At the HISS level, an O vacancy with 2 neighboring O replaced by 2 N, near the a-HfO2/a-In2O3 interface (distance from interface 1 into the amorphous In2O3: 0.6 Å) (remark: one site in one model; shallow levels aren't counted; the defect moves or rebonds away from this site; a nearby site is lower; a lower state of another sort isn't counted; includes a wider rearrangement of the stack) shows a thermodynamically stable charge state with EF at the valence band maximum of amorphous In2O3 of 4 e and a q at EF = E_CBM of amorphous In2O3 of 2 e.